First-principles data

formula & system & method & remark & log10 of the equilibrium fractional coverage by the intact molecule at 250 °C, ignoring reactions \\
\hline
methylated a-SiO2 slab modeling SiOCH, bearing 2.8 Si-CH3 groups and 1.4 OH groups per nm² & HfCl4 adsorbed on a full inhibitor layer of (dimethylamino)trimethylsilane (bound by SiMe3(NMe2) + H* → SiC3H9* + C2H7N; 0.7 per nm²), cell footprint 1.45 nm², gas pressure set to 10 Pa & transition-state theory on ωB97M-V//r²SCAN+rVV10 & not checked against measurements; one patch of a glass that a learned potential made; the slab may have a lower form; with estimated vibrations & -8.7 \\
clean TiN(100) & tetrakis(dimethylamido)molybdenum adsorbed on a full inhibitor layer of bis(dimethylamino)dimethylsilane (bound by SiMe2(NMe2)2 → SiC4H12N* + C2H6N*; 1.1 per nm²), cell footprint 1.78 nm², gas pressure set to 10 Pa & transition-state theory on rev-vdW-DF2//r²SCAN+rVV10 & not checked against measurements; its electronic state is in doubt; with estimated vibrations & -9.7 \\